Computed values

Si (space group Fd-3m, no. 227), Si knock-on, single 22.6 eV recoil along [-1 0.19 0] in a 144-atom cell at 0 K, 4-fold Si coordination, launched 47° from the vector to a bonded neighbour, initial line of flight passing 1.5 Å from the Si atom 4.3 Å ahead by r²SCAN molecular dynamics (remark: from the last frame, without relaxing) => number of Si lattice sites left unoccupied 1, residual misplaced atom count (interstitial, shifted or anti-site) 2, number of same-species replacements 2, final PKA displacement 5.2 Å